DFT results

enargite-type Cu$_3$PS$_4$, +0.8% (001) biaxial strain | GGA-PBEsol | lowest zone-center optical phonon frequency (negative if imaginary): 66.55 cm-1
Ba2Y2LiAg3 (space group I4mm), -0.5% uniaxial strain along [001] | MACE-MPA-0 (machine-learned potential) | strain energy: 0.100 meV/atom | uniaxial stress (+ tensile, − compressive): -0.225 GPa
Au$_2$Al (space group P6$_3$/mmc, No. 194) | HSE06 (remark: doubtful: it relaxed to a cell whose proportions differ from the given one's by over 8%) | mean atomic volume: 17.0 A^3/atom
PdF$_3$ (space group R-3c, No. 167) | r²SCAN (remark: without LO-TO splitting) | maximum zone-center phonon frequency (no LO-TO splitting): 531 cm-1
Mg$_2$Ge$_3$S$_3$Se$_2$ (space group R-3m, No. 166) | PET-MAD-S 1.6 (machine-learned potential) | ΔE$_f$: -0.71 eV atom⁻¹
LiYAuIn (space group F-43m), on the lattice of LiYAuAl | HSE06 | computed band gap: 0.41 eV
In6NP2As3 (space group P3m1), +2% biaxial strain in the (0001) plane | GFN1-xTB (tight binding) | strain energy: 5.733 meV/atom | average in-plane stress (σ$_{xx}$ + σ$_{yy}$)/2 (tensile > 0): 1.819 GPa
CsK$_3$Au$_2$Bi$_2$ (space group Pm, No. 6) | r²SCAN (remark: doubtful) | ⟨ε$_∞$⟩: 7.697 | zero-frequency electronic refractive index (directional average): 2.774